Relaxed structures from a DFT study of these cases:
- a 2-atom Mn cluster on θ-TaN(0001), with a full layer of NH in the places of the next N
- a single Mn adatom on θ-TaN(0001), with a full layer of NH in the places of the next N
- a 3-atom Mn cluster on θ-TaN(0001), with a full layer of NH in the places of the next N
- a 4-atom Mn cluster on θ-TaN(0001), with a full layer of NH in the places of the next N
- a 5-atom Mn cluster on θ-TaN(0001), with a full layer of NH in the places of the next N
- a 6-atom Mn cluster on θ-TaN(0001), with a full layer of NH in the places of the next N

They can include metastable forms and reference structures, such as a clean host or a free molecule. Learned potentials proposed many of the starting structures, and made any amorphous part.

A slab (H12MnN48Ta48, net moment 4.2 μB), relaxed in PBEsol with the first 36 atoms held:
109
Lattice="10.1499 0 0 -5.0749 8.79 0 0 0 29.4" pbc="T T F"
Ta 0 0 2
Ta 5.075 0 2
Ta 2.537 1.465 2
Ta 7.612 1.465 2
Ta 0 2.93 2
Ta 5.075 2.93 2
Ta -2.538 4.395 2
Ta 2.537 4.395 2
Ta 0 5.86 2
Ta 5.075 5.86 2
Ta -2.538 7.325 2
Ta 2.537 7.325 2
N 3.383 0 3.44
N 8.458 0 3.44
N 0.846 1.465 3.44
N 5.921 1.465 3.44
N -1.692 2.93 3.44
N 3.383 2.93 3.44
N 0.846 4.395 3.44
N 5.921 4.395 3.44
N -1.692 5.86 3.44
N 3.383 5.86 3.44
N -4.229 7.325 3.44
N 0.846 7.325 3.44
Ta 0 0 4.88
Ta 5.075 0 4.88
Ta 2.537 1.465 4.88
Ta 7.612 1.465 4.88
Ta 0 2.93 4.88
Ta 5.075 2.93 4.88
Ta -2.538 4.395 4.88
Ta 2.537 4.395 4.88
Ta 0 5.86 4.88
Ta 5.075 5.86 4.88
Ta -2.538 7.325 4.88
Ta 2.537 7.325 4.88
N 3.383 0 6.308
N 8.458 0 6.308
N 0.846 1.464 6.308
N 5.919 1.467 6.311
N -1.692 2.93 6.308
N 3.384 2.932 6.312
N 0.848 4.395 6.311
N 5.919 4.395 6.312
N -1.692 5.86 6.308
N 3.384 5.858 6.312
N 0.846 7.326 6.308
N 5.919 7.323 6.311
Ta 5.072 0.002 7.755
Ta 2.538 1.466 7.756
Ta 7.612 1.467 7.755
Ta 0.002 2.929 7.755
Ta 5.073 2.933 7.764
Ta 2.54 4.395 7.764
Ta 7.611 4.395 7.756
Ta 0.002 5.861 7.755
Ta 5.073 5.857 7.764
Ta -2.538 7.322 7.755
Ta 2.538 7.324 7.756
Ta 5.072 8.788 7.755
N 8.451 0.003 9.156
N 0.846 1.458 9.156
N 5.914 1.477 9.166
N -1.686 2.934 9.156
N 3.383 2.931 9.168
N 0.86 4.395 9.166
N 5.92 4.395 9.168
N -1.686 5.856 9.156
N 3.384 5.86 9.168
N 0.846 7.332 9.156
N 5.914 7.313 9.166
N -1.699 8.787 9.156
Ta 5.07 0.005 10.611
Ta 2.529 1.451 10.6
Ta 7.611 1.471 10.611
Ta 0.006 2.928 10.611
Ta 5.088 2.907 10.639
Ta -2.522 4.395 10.6
Ta 2.511 4.395 10.639
Ta 0.006 5.862 10.611
Ta 5.088 5.883 10.639
Ta -2.539 7.319 10.611
Ta 2.529 7.339 10.6
Ta 5.07 8.786 10.611
N 8.455 0.005 11.845
N 0.843 1.46 11.845
N -1.686 2.93 11.845
N -1.686 5.86 11.845
N 0.843 7.33 11.845
N -1.695 8.785 11.845
N 5.931 1.447 11.857
N 0.825 4.395 11.857
N -4.219 7.343 11.857
N 3.362 2.893 11.959
N 5.964 4.395 11.959
N 3.362 5.898 11.959
H 3.031 2.319 12.753
Mn 4.229 4.395 12.811
H 6.624 4.396 12.755
H 3.032 6.47 12.755
H 8.448 0.051 12.865
H 0.806 1.431 12.865
H 5.934 1.443 12.877
H -1.643 2.913 12.865
H 0.82 4.395 12.877
H -1.643 5.877 12.865
H -4.217 7.347 12.877
H 0.807 7.359 12.865
H -1.702 8.739 12.865

A slab (H12MnN48Ta48, net moment 4.2 μB), relaxed in PBEsol with the first 36 atoms held:
109
Lattice="10.1499 0 0 -5.0749 8.79 0 0 0 29.4" pbc="T T F"
Ta 0 0 2
Ta 5.075 0 2
Ta 2.537 1.465 2
Ta 7.612 1.465 2
Ta 0 2.93 2
Ta 5.075 2.93 2
Ta -2.538 4.395 2
Ta 2.537 4.395 2
Ta 0 5.86 2
Ta 5.075 5.86 2
Ta -2.538 7.325 2
Ta 2.537 7.325 2
N 3.383 0 3.44
N 8.458 0 3.44
N 0.846 1.465 3.44
N 5.921 1.465 3.44
N -1.692 2.93 3.44
N 3.383 2.93 3.44
N 0.846 4.395 3.44
N 5.921 4.395 3.44
N -1.692 5.86 3.44
N 3.383 5.86 3.44
N -4.229 7.325 3.44
N 0.846 7.325 3.44
Ta 0 0 4.88
Ta 5.075 0 4.88
Ta 2.537 1.465 4.88
Ta 7.612 1.465 4.88
Ta 0 2.93 4.88
Ta 5.075 2.93 4.88
Ta -2.538 4.395 4.88
Ta 2.537 4.395 4.88
Ta 0 5.86 4.88
Ta 5.075 5.86 4.88
Ta -2.538 7.325 4.88
Ta 2.537 7.325 4.88
N 3.383 0 6.308
N 8.458 0 6.308
N 0.844 1.467 6.311
N 5.92 1.465 6.308
N -1.691 2.932 6.312
N 3.384 2.93 6.308
N 0.844 4.395 6.312
N 5.923 4.395 6.311
N -1.691 5.858 6.312
N 3.384 5.86 6.308
N -4.229 7.326 6.308
N 0.844 7.323 6.311
Ta 10.148 0.002 7.755
Ta 2.537 1.468 7.756
Ta 7.613 1.466 7.756
Ta -0.002 2.933 7.764
Ta 5.077 2.929 7.755
Ta -2.535 4.395 7.764
Ta 2.536 4.395 7.756
Ta -0.002 5.857 7.764
Ta 5.077 5.861 7.755
Ta -2.537 7.324 7.756
Ta 2.537 7.322 7.755
Ta -0.002 8.788 7.755
N 3.377 0.003 9.156
N 0.838 1.477 9.166
N 5.921 1.458 9.156
N -1.691 2.931 9.168
N 3.389 2.934 9.156
N 0.845 4.395 9.168
N 5.934 4.395 9.166
N -1.692 5.859 9.168
N 3.389 5.856 9.156
N -4.229 7.332 9.156
N 0.839 7.313 9.166
N 3.376 8.787 9.156
Ta 10.145 0.005 10.611
Ta 2.536 1.471 10.611
Ta 7.604 1.451 10.6
Ta 0.012 2.908 10.639
Ta 5.081 2.928 10.611
Ta 2.553 4.395 10.6
Ta 7.587 4.395 10.639
Ta 0.012 5.882 10.639
Ta 5.081 5.862 10.611
Ta -2.546 7.339 10.6
Ta 2.536 7.319 10.611
Ta -0.005 8.785 10.611
N 3.38 0.005 11.846
N 5.918 1.46 11.846
N 3.388 2.93 11.846
N 3.389 5.86 11.846
N -4.232 7.33 11.846
N 3.38 8.785 11.846
N 0.856 1.447 11.857
N 5.9 4.395 11.857
N 0.856 7.343 11.857
N 8.437 2.893 11.958
N 0.888 4.395 11.958
N -1.713 5.896 11.958
H 8.103 2.314 12.748
H 1.557 4.395 12.747
H -2.048 6.476 12.747
Mn -0.846 4.395 12.812
H 3.374 0.051 12.866
H 0.858 1.443 12.877
H 5.881 1.431 12.866
H 3.432 2.912 12.866
H 5.895 4.395 12.877
H 3.432 5.878 12.866
H 0.858 7.347 12.877
H 5.881 7.359 12.866
H 3.374 8.739 12.866

A slab (H12MnN48Ta48, net moment 2.1 μB), relaxed in PBEsol with the first 36 atoms held:
109
Lattice="10.1499 0 0 -5.0749 8.79 0 0 0 29.4" pbc="T T F"
Ta 0 0 2
Ta 5.075 0 2
Ta 2.537 1.465 2
Ta 7.612 1.465 2
Ta 0 2.93 2
Ta 5.075 2.93 2
Ta -2.538 4.395 2
Ta 2.537 4.395 2
Ta 0 5.86 2
Ta 5.075 5.86 2
Ta -2.538 7.325 2
Ta 2.537 7.325 2
N 3.383 0 3.44
N 8.458 0 3.44
N 0.846 1.465 3.44
N 5.921 1.465 3.44
N -1.692 2.93 3.44
N 3.383 2.93 3.44
N 0.846 4.395 3.44
N 5.921 4.395 3.44
N -1.692 5.86 3.44
N 3.383 5.86 3.44
N -4.229 7.325 3.44
N 0.846 7.325 3.44
Ta 0 0 4.88
Ta 5.075 0 4.88
Ta 2.537 1.465 4.88
Ta 7.612 1.465 4.88
Ta 0 2.93 4.88
Ta 5.075 2.93 4.88
Ta -2.538 4.395 4.88
Ta 2.537 4.395 4.88
Ta 0 5.86 4.88
Ta 5.075 5.86 4.88
Ta -2.538 7.325 4.88
Ta 2.537 7.325 4.88
N 3.384 0 6.308
N 8.458 0 6.312
N 0.844 1.464 6.31
N 5.921 1.464 6.31
N 3.384 2.931 6.31
N 8.457 2.929 6.309
N 0.846 4.396 6.309
N 5.921 4.394 6.309
N -1.691 5.859 6.31
N 3.382 5.861 6.309
N 0.846 7.326 6.31
N 5.919 7.326 6.31
Ta -0.001 0 7.762
Ta 5.074 0 7.762
Ta 2.536 1.465 7.751
Ta 7.612 1.465 7.76
Ta 0 2.928 7.757
Ta 5.077 2.928 7.758
Ta 2.536 4.396 7.756
Ta 7.611 4.394 7.756
Ta 0.001 5.862 7.758
Ta 5.075 5.862 7.757
Ta -2.539 7.325 7.751
Ta 2.537 7.325 7.76
N 3.368 0 9.136
N 8.471 0 9.173
N 0.846 1.463 9.155
N 5.922 1.46 9.164
N -1.688 2.938 9.162
N 3.382 2.923 9.159
N 0.838 4.395 9.16
N 5.913 4.395 9.16
N -1.693 5.867 9.159
N 3.387 5.852 9.162
N -4.229 7.327 9.155
N 0.847 7.33 9.164
Ta 5.069 0 10.648
Ta 10.127 0 10.636
Ta 2.543 1.488 10.607
Ta 7.622 1.466 10.622
Ta -0.01 2.946 10.611
Ta 5.077 2.925 10.615
Ta -2.541 4.4 10.614
Ta 2.534 4.39 10.614
Ta 5.065 5.844 10.61
Ta 0.002 5.865 10.615
Ta -2.532 7.302 10.607
Ta 2.547 7.324 10.622
N -1.689 2.935 11.85
N 3.398 2.949 11.844
N -1.677 5.841 11.844
N 3.386 5.855 11.85
N 3.443 0 11.857
N 8.447 0 11.864
N 0.873 1.457 11.95
N 5.938 1.478 11.85
N 0.845 4.399 11.851
N 5.92 4.391 11.851
N -4.202 7.333 11.95
N 0.863 7.312 11.85
Mn 1.85 0 12.686
H 0.575 2.051 12.742
H 5.65 6.739 12.742
H 8.478 0 12.884
H 5.913 1.447 12.87
H 3.387 2.894 12.863
H 8.427 2.965 12.869
H 5.91 4.334 12.87
H 0.836 4.456 12.87
H 3.352 5.826 12.869
H -1.688 5.896 12.863
H 0.838 7.343 12.87
H -3.646 8.789 14.239

A slab (H12MnN48Ta48, net moment 7.6 μB), relaxed in r2SCAN+rVV10 with the first 36 atoms held:
109
Lattice="10.1499 0 0 -5.0749 8.79 0 0 0 29.4" pbc="T T F"
Ta 0 0 2
Ta 5.075 0 2
Ta 2.537 1.465 2
Ta 7.612 1.465 2
Ta 0 2.93 2
Ta 5.075 2.93 2
Ta -2.538 4.395 2
Ta 2.537 4.395 2
Ta 0 5.86 2
Ta 5.075 5.86 2
Ta -2.538 7.325 2
Ta 2.537 7.325 2
N 3.383 0 3.44
N 8.458 0 3.44
N 0.846 1.465 3.44
N 5.921 1.465 3.44
N -1.692 2.93 3.44
N 3.383 2.93 3.44
N 0.846 4.395 3.44
N 5.921 4.395 3.44
N -1.692 5.86 3.44
N 3.383 5.86 3.44
N -4.229 7.325 3.44
N 0.846 7.325 3.44
Ta 0 0 4.88
Ta 5.075 0 4.88
Ta 2.537 1.465 4.88
Ta 7.612 1.465 4.88
Ta 0 2.93 4.88
Ta 5.075 2.93 4.88
Ta -2.538 4.395 4.88
Ta 2.537 4.395 4.88
Ta 0 5.86 4.88
Ta 5.075 5.86 4.88
Ta -2.538 7.325 4.88
Ta 2.537 7.325 4.88
N 3.383 0 6.314
N 8.458 0 6.314
N 0.845 1.465 6.314
N 5.919 1.467 6.317
N -1.691 2.93 6.314
N 3.384 2.932 6.316
N 0.848 4.395 6.317
N 5.919 4.395 6.316
N -1.692 5.86 6.314
N 3.384 5.858 6.316
N 0.845 7.326 6.314
N 5.919 7.323 6.317
Ta 5.073 0.002 7.768
Ta 2.538 1.466 7.767
Ta 7.611 1.468 7.768
Ta 0.002 2.929 7.768
Ta 5.073 2.933 7.775
Ta -2.538 4.395 7.767
Ta 2.54 4.395 7.775
Ta 0.003 5.861 7.768
Ta 5.073 5.857 7.774
Ta -2.538 7.322 7.768
Ta 2.538 7.324 7.767
Ta 5.073 8.788 7.768
N 8.452 0.001 9.174
N 0.848 1.458 9.174
N 5.914 1.476 9.183
N -1.688 2.935 9.174
N 3.383 2.931 9.182
N 0.859 4.395 9.183
N 5.92 4.395 9.182
N -1.687 5.855 9.174
N 3.383 5.86 9.182
N 0.848 7.331 9.174
N 5.914 7.314 9.182
N -1.699 8.789 9.174
Ta 5.07 0.011 10.636
Ta 2.533 1.458 10.624
Ta 7.605 1.474 10.637
Ta 0.011 2.932 10.636
Ta -2.53 4.395 10.625
Ta 0.011 5.858 10.637
Ta -2.545 7.316 10.636
Ta 2.533 7.332 10.625
Ta 5.071 8.78 10.636
Ta 5.084 2.914 10.664
Ta 2.519 4.395 10.664
Ta 5.084 5.876 10.663
N 8.456 0.006 11.87
N 5.93 1.448 11.885
N 0.841 1.46 11.87
N -1.685 2.929 11.871
N 0.827 4.395 11.885
N -1.686 5.861 11.87
N -4.22 7.342 11.884
N 0.842 7.33 11.871
N -1.694 8.784 11.87
N 3.371 2.91 11.987
N 5.943 4.396 11.988
N 3.372 5.88 11.988
H 3.05 2.353 12.784
H 6.588 4.395 12.782
H 3.049 6.438 12.783
H 8.454 0.05 12.882
H 0.807 1.434 12.882
H 5.943 1.427 12.896
H -1.647 2.911 12.882
H 0.802 4.395 12.896
H -1.647 5.882 12.882
H -4.207 7.364 12.895
H 0.806 7.355 12.882
H -1.699 8.741 12.882
Mn 4.229 4.395 13.055

A slab (H12MnN48Ta48, net moment 4.8 μB), relaxed in RPBE with the first 36 atoms held:
109
Lattice="10.1499 0 0 -5.0749 8.79 0 0 0 29.4" pbc="T T F"
Ta 0 0 2
Ta 5.075 0 2
Ta 2.537 1.465 2
Ta 7.612 1.465 2
Ta 0 2.93 2
Ta 5.075 2.93 2
Ta -2.538 4.395 2
Ta 2.537 4.395 2
Ta 0 5.86 2
Ta 5.075 5.86 2
Ta -2.538 7.325 2
Ta 2.537 7.325 2
N 3.383 0 3.44
N 8.458 0 3.44
N 0.846 1.465 3.44
N 5.921 1.465 3.44
N -1.692 2.93 3.44
N 3.383 2.93 3.44
N 0.846 4.395 3.44
N 5.921 4.395 3.44
N -1.692 5.86 3.44
N 3.383 5.86 3.44
N -4.229 7.325 3.44
N 0.846 7.325 3.44
Ta 0 0 4.88
Ta 5.075 0 4.88
Ta 2.537 1.465 4.88
Ta 7.612 1.465 4.88
Ta 0 2.93 4.88
Ta 5.075 2.93 4.88
Ta -2.538 4.395 4.88
Ta 2.537 4.395 4.88
Ta 0 5.86 4.88
Ta 5.075 5.86 4.88
Ta -2.538 7.325 4.88
Ta 2.537 7.325 4.88
N 3.383 0 6.335
N 8.458 0 6.335
N 0.846 1.465 6.335
N 5.919 1.467 6.338
N -1.692 2.93 6.335
N 3.384 2.932 6.339
N 0.848 4.395 6.338
N 5.919 4.395 6.339
N -1.692 5.86 6.335
N 3.384 5.858 6.339
N 0.846 7.325 6.335
N 5.919 7.323 6.338
Ta 5.073 0.002 7.811
Ta 2.538 1.466 7.812
Ta 7.612 1.467 7.811
Ta 0.002 2.929 7.811
Ta 5.073 2.932 7.821
Ta -2.538 4.395 7.812
Ta 2.54 4.395 7.821
Ta 0.002 5.861 7.811
Ta 5.073 5.858 7.821
Ta -2.538 7.323 7.811
Ta 2.538 7.324 7.812
Ta 5.073 8.788 7.811
N 8.452 0.002 9.237
N 0.847 1.459 9.237
N 5.913 1.478 9.249
N -1.687 2.934 9.237
N 0.861 4.395 9.249
N -1.687 5.856 9.237
N 0.847 7.332 9.237
N 5.913 7.312 9.249
N -1.698 8.788 9.237
N 3.384 2.931 9.25
N 5.919 4.395 9.25
N 3.384 5.859 9.25
Ta 5.071 0.005 10.722
Ta 2.532 1.456 10.711
Ta 7.61 1.471 10.722
Ta 0.006 2.929 10.722
Ta -2.528 4.395 10.711
Ta 0.006 5.861 10.722
Ta -2.54 7.319 10.722
Ta 2.532 7.334 10.711
Ta 5.071 8.785 10.722
Ta 5.085 2.912 10.76
Ta 2.516 4.395 10.76
Ta 5.085 5.878 10.76
N 8.456 0.004 11.98
N 5.932 1.446 11.996
N 0.843 1.461 11.98
N -1.687 2.93 11.98
N 0.824 4.395 11.996
N -1.687 5.86 11.98
N -4.218 7.344 11.996
N 0.843 7.329 11.98
N -1.694 8.786 11.98
N 3.362 2.894 12.115
N 5.962 4.395 12.115
N 3.362 5.896 12.115
H 3.042 2.338 12.918
H 6.604 4.395 12.918
H 3.042 6.452 12.918
H 8.45 0.045 12.998
H 0.81 1.435 12.998
H 5.942 1.429 13.013
H -1.649 2.914 12.998
H 0.803 4.395 13.013
H -1.649 5.876 12.998
H -4.208 7.361 13.013
H 0.81 7.355 12.998
H -1.7 8.745 12.998
Mn 4.229 4.395 13.1

A slab (H12Mn2N48Ta48, net moment 0.5 μB), relaxed in PBEsol with the first 36 atoms held:
110
Lattice="10.1499 0 0 -5.0749 8.79 0 0 0 29.4" pbc="T T F"
Ta 0 0 2
Ta 5.075 0 2
Ta 2.537 1.465 2
Ta 7.612 1.465 2
Ta 0 2.93 2
Ta 5.075 2.93 2
Ta -2.538 4.395 2
Ta 2.537 4.395 2
Ta 0 5.86 2
Ta 5.075 5.86 2
Ta -2.538 7.325 2
Ta 2.537 7.325 2
N 3.383 0 3.44
N 8.458 0 3.44
N 0.846 1.465 3.44
N 5.921 1.465 3.44
N -1.692 2.93 3.44
N 3.383 2.93 3.44
N 0.846 4.395 3.44
N 5.921 4.395 3.44
N -1.692 5.86 3.44
N 3.383 5.86 3.44
N -4.229 7.325 3.44
N 0.846 7.325 3.44
Ta 0 0 4.88
Ta 5.075 0 4.88
Ta 2.537 1.465 4.88
Ta 7.612 1.465 4.88
Ta 0 2.93 4.88
Ta 5.075 2.93 4.88
Ta -2.538 4.395 4.88
Ta 2.537 4.395 4.88
Ta 0 5.86 4.88
Ta 5.075 5.86 4.88
Ta -2.538 7.325 4.88
Ta 2.537 7.325 4.88
N 3.384 0 6.308
N 8.459 0.001 6.311
N 0.844 1.465 6.311
N 5.922 1.465 6.311
N -1.691 2.929 6.311
N 3.384 2.93 6.308
N 0.845 4.393 6.311
N 5.92 4.395 6.308
N -1.692 5.861 6.308
N 3.383 5.859 6.308
N -4.23 7.327 6.311
N 0.845 7.325 6.308
Ta -0.001 0.002 7.762
Ta 5.077 -0.001 7.757
Ta 2.537 1.465 7.756
Ta 7.615 1.465 7.762
Ta -0.001 2.928 7.762
Ta 5.077 2.931 7.757
Ta -2.537 4.395 7.757
Ta 2.537 4.393 7.757
Ta -0.002 5.859 7.757
Ta 5.073 5.862 7.757
Ta -2.538 7.328 7.757
Ta 2.538 7.326 7.756
N 3.389 0.004 9.159
N 8.458 0 9.164
N 0.845 1.465 9.164
N 5.934 1.465 9.166
N -1.692 2.929 9.164
N 3.388 2.926 9.158
N 0.839 4.383 9.166
N 5.922 4.402 9.159
N -1.698 5.862 9.159
N 3.376 5.858 9.158
N -4.236 7.337 9.166
N 0.847 7.318 9.158
Ta 5.08 -0.001 10.615
Ta 2.551 1.464 10.6
Ta 7.59 1.465 10.636
Ta 0.011 2.949 10.636
Ta 5.08 2.929 10.615
Ta 2.534 4.39 10.616
Ta 7.604 4.406 10.6
Ta -0.003 5.855 10.616
Ta 5.071 5.864 10.615
Ta -2.541 7.329 10.615
Ta 2.53 7.313 10.601
Ta -5.064 8.771 10.636
N 3.385 0.001 11.845
N 3.385 2.928 11.845
N 5.92 4.398 11.845
N -1.695 5.861 11.845
N 3.381 5.858 11.846
N 0.845 7.322 11.846
N 0.869 1.466 11.938
N 5.906 1.464 11.858
N -1.703 2.951 11.938
N 0.852 4.407 11.858
N 5.926 7.312 11.858
N 3.372 8.77 11.939
H 1.465 1.468 12.782
H -1.999 3.468 12.782
H 3.075 8.256 12.785
Mn -0.845 1.466 12.868
H 5.934 1.467 12.879
H 3.423 2.943 12.865
H 0.841 4.388 12.879
H 5.895 4.428 12.865
H 3.373 5.825 12.866
H -1.701 5.901 12.865
H -4.234 7.339 12.879
H 0.82 7.299 12.866
H -1.651 8.784 12.865
Mn -0.845 1.468 15.009

A slab (H12Mn2N48Ta48, net moment 0.2 μB), relaxed in PBEsol with the first 36 atoms held:
110
Lattice="10.1499 0 0 -5.0749 8.79 0 0 0 29.4" pbc="T T F"
Ta 0 0 2
Ta 5.075 0 2
Ta 2.537 1.465 2
Ta 7.612 1.465 2
Ta 0 2.93 2
Ta 5.075 2.93 2
Ta -2.538 4.395 2
Ta 2.537 4.395 2
Ta 0 5.86 2
Ta 5.075 5.86 2
Ta -2.538 7.325 2
Ta 2.537 7.325 2
N 3.383 0 3.44
N 8.458 0 3.44
N 0.846 1.465 3.44
N 5.921 1.465 3.44
N -1.692 2.93 3.44
N 3.383 2.93 3.44
N 0.846 4.395 3.44
N 5.921 4.395 3.44
N -1.692 5.86 3.44
N 3.383 5.86 3.44
N -4.229 7.325 3.44
N 0.846 7.325 3.44
Ta 0 0 4.88
Ta 5.075 0 4.88
Ta 2.537 1.465 4.88
Ta 7.612 1.465 4.88
Ta 0 2.93 4.88
Ta 5.075 2.93 4.88
Ta -2.538 4.395 4.88
Ta 2.537 4.395 4.88
Ta 0 5.86 4.88
Ta 5.075 5.86 4.88
Ta -2.538 7.325 4.88
Ta 2.537 7.325 4.88
N 3.383 0 6.309
N 8.458 0 6.309
N 0.845 1.464 6.31
N 5.92 1.465 6.309
N -1.692 2.93 6.309
N 3.383 2.93 6.308
N 0.845 4.395 6.308
N 5.921 4.395 6.31
N -1.692 5.86 6.309
N 3.383 5.86 6.308
N -4.229 7.325 6.309
N 0.845 7.326 6.31
Ta 2.537 4.395 7.75
Ta 5.073 0.003 7.761
Ta 2.536 1.465 7.758
Ta 7.612 1.465 7.76
Ta 0.001 2.929 7.758
Ta 5.075 2.932 7.758
Ta -2.534 4.395 7.761
Ta 0.001 5.862 7.758
Ta 5.076 5.859 7.758
Ta -2.538 7.325 7.76
Ta 2.536 7.325 7.758
Ta 5.073 8.787 7.761
N 3.379 0.006 9.162
N 0.843 1.46 9.165
N 5.917 1.472 9.161
N -1.685 2.929 9.162
N 3.379 2.936 9.163
N 0.853 4.395 9.163
N 5.926 4.395 9.165
N -1.684 5.861 9.162
N 3.379 5.853 9.163
N 0.843 7.33 9.165
N 5.917 7.319 9.161
N 3.379 8.784 9.161
Ta 5.068 0.01 10.624
Ta 2.526 1.468 10.616
Ta 7.611 1.464 10.614
Ta 0.008 2.921 10.615
Ta 5.076 2.941 10.615
Ta -2.526 4.395 10.624
Ta 2.537 4.395 10.603
Ta 5.077 5.848 10.615
Ta 0.009 5.867 10.615
Ta -2.538 7.324 10.614
Ta 2.526 7.321 10.615
Ta 5.068 8.779 10.623
N 3.376 0.001 11.852
N 0.841 1.457 11.851
N 5.922 1.472 11.852
N -1.687 2.924 11.852
N 3.379 2.934 11.939
N 0.852 4.393 11.938
N 5.928 4.394 11.851
N -1.686 5.865 11.852
N 3.38 5.854 11.938
N 0.841 7.332 11.851
N 5.923 7.318 11.852
N 3.376 8.788 11.852
H 3.641 2.51 12.844
H 0.357 4.411 12.845
H 3.623 6.288 12.844
H 8.437 0.038 12.872
H 0.849 1.471 12.872
H 5.964 1.475 12.872
H 8.445 2.897 12.872
H 5.92 4.399 12.872
H -1.705 5.902 12.872
H -4.187 7.325 12.872
H 0.849 7.327 12.872
H -1.714 8.761 12.872
Mn 2.537 4.392 13.187
Mn 2.536 4.396 15.411

A slab (H12Mn2N48Ta48), relaxed in PBEsol with the first 36 atoms held:
110
Lattice="10.1499 0 0 -5.0749 8.79 0 0 0 29.4" pbc="T T F"
Ta 0 0 2
Ta 5.075 0 2
Ta 2.537 1.465 2
Ta 7.612 1.465 2
Ta 0 2.93 2
Ta 5.075 2.93 2
Ta -2.538 4.395 2
Ta 2.537 4.395 2
Ta 0 5.86 2
Ta 5.075 5.86 2
Ta -2.538 7.325 2
Ta 2.537 7.325 2
N 3.383 0 3.44
N 8.458 0 3.44
N 0.846 1.465 3.44
N 5.921 1.465 3.44
N -1.692 2.93 3.44
N 3.383 2.93 3.44
N 0.846 4.395 3.44
N 5.921 4.395 3.44
N -1.692 5.86 3.44
N 3.383 5.86 3.44
N -4.229 7.325 3.44
N 0.846 7.325 3.44
Ta 0 0 4.88
Ta 5.075 0 4.88
Ta 2.537 1.465 4.88
Ta 7.612 1.465 4.88
Ta 0 2.93 4.88
Ta 5.075 2.93 4.88
Ta -2.538 4.395 4.88
Ta 2.537 4.395 4.88
Ta 0 5.86 4.88
Ta 5.075 5.86 4.88
Ta -2.538 7.325 4.88
Ta 2.537 7.325 4.88
N 0.847 1.463 6.311
N 5.918 1.463 6.305
N -1.692 2.931 6.305
N 3.382 2.929 6.31
N 0.849 4.396 6.305
N 5.918 4.398 6.311
N -1.694 5.864 6.311
N 3.387 5.861 6.313
N -4.229 7.325 6.315
N 0.847 7.325 6.31
N -1.695 8.787 6.313
N 3.384 8.788 6.311
Ta 7.609 1.465 7.747
Ta 0.001 2.932 7.747
Ta 2.538 1.462 7.76
Ta 5.073 2.929 7.752
Ta -2.539 4.398 7.752
Ta 2.542 4.396 7.757
Ta 0.001 5.861 7.752
Ta 5.077 5.864 7.772
Ta -2.542 7.324 7.772
Ta 2.54 7.322 7.76
Ta -5.073 8.785 7.757
Ta -0.004 8.786 7.757
N -1.695 2.935 9.147
N 8.452 0.002 9.152
N 0.847 1.472 9.152
N 5.919 1.457 9.151
N 3.37 2.919 9.165
N 0.853 4.392 9.151
N 5.917 4.396 9.163
N -1.691 5.864 9.163
N 3.396 5.861 9.178
N -4.232 7.33 9.192
N 0.861 7.33 9.165
N -1.699 8.779 9.178
Ta -0.051 0.087 10.6
Ta 2.541 1.477 10.642
Ta 7.598 1.478 10.591
Ta -0.004 2.949 10.591
Ta 5.068 2.91 10.6
Ta -2.53 4.381 10.605
Ta 2.554 4.395 10.611
Ta 0.02 5.856 10.6
Ta 2.525 7.328 10.642
Ta -0.008 8.776 10.611
Ta 5.112 5.824 10.668
Ta -2.525 7.275 10.668
N 5.915 1.454 11.842
N -1.689 2.926 11.841
N 5.928 4.314 11.844
N 0.858 4.395 11.842
N -1.624 5.813 11.844
N 8.414 0.03 11.949
N 0.842 1.518 11.949
N 3.39 2.935 11.856
N 0.838 7.321 11.856
N 3.375 0 11.97
N 3.388 5.868 11.97
N -3.945 6.836 12.399
Mn 4.433 7.432 12.725
Mn -3.576 8.668 12.728
H 3.912 0.059 12.848
H 8.104 0.567 12.774
H 0.532 2.056 12.774
H 3.07 5.434 12.849
H 5.914 1.504 12.863
H 3.383 2.907 12.876
H -1.724 2.985 12.86
H 5.875 4.253 12.862
H 0.816 4.42 12.863
H -1.546 5.828 12.862
H 0.867 7.314 12.876
H -3.519 6.094 12.971
